Computed values

Task: estimate the HSE06 ΔSCF on r2SCAN geometries result for Ge on C's site next to N on C's site in C (space group Fd-3m) (charge +1, atom: C with 1 N at 1.52 Å and 3 C at 1.52 to 1.56 Å, 1.5 Å from the defect) (remark: such values missed their lab check; one k-point can split like atoms by about 0.3 eV).
Answer: ΔEB(C 1s) relative to the perfect crystal 2.28 eV

Q: What does r2SCAN+rVV10 give for a 2-atom Ta cluster on hydroxylated monoclinic HfO2(-111), with 2.3 terminal OH and 2.3 bridging OH per nm² (lowest form found, including any reaction with the surface) (remark: this method missed its lab check; may include a change of the surface itself; it reacts with the surface, and a lower structure may well be missing)?
A: The energy gain per atom on clustering of isolated adatoms (positive if clustering is favourable) is 1.32 eV.